{"formula": "EuPaO4", "sg": "R-3m, No. 166", "xc": "DFT-r2SCAN", "hole mass (in the ab plane) [m_e]": 5.7}
{"formula": "ordered Ba2Ge0.5Si0.5S4", "sg": "Pmc21, No. 26", "xc": "r2SCAN+rVV10", "hole mass (along a) [m_e]": 0.67, "hole mass (along b) [m_e]": 2.1, "hole mass (along c) [m_e]": 3.2}
{"formula": "Rb2AgF3", "sg": "C2/c, No. 15", "xc": "DFT-r2SCAN", "hole mass (along c) [m_e]": 2.8}
{"formula": "KY(BH4)4", "sg": "Cmcm, No. 63", "xc": "DFT-r2SCAN", "hole mass (along c) [m_e]": 3.8, "hole mass (along a) [m_e]": 5.6, "hole mass (along b) [m_e]": 6.4}
{"formula": "CsPdCr2O8", "sg": "P-3, No. 147", "xc": "DFT-r2SCAN", "hole mass (in the ab plane) [m_e]": 3.5}
{"formula": "BaSrTcO4", "sg": "I4mm, No. 107", "xc": "DFT-r2SCAN", "hole mass (in the ab plane) [m_e]": 1.2}
{"formula": "NaAmW2O8", "sg": "I-4, No. 82", "xc": "DFT-r2SCAN", "hole mass (in the ab plane) [m_e]": 29}
{"formula": "C6H16GaNO", "sg": "P21", "xc": "r2SCAN+rVV10", "hole mass (along b) [m_e]": 3.2, "hole mass (at 4° from the normal to the bc plane) [m_e]": 10, "hole mass (at 4° from c) [m_e]": 20}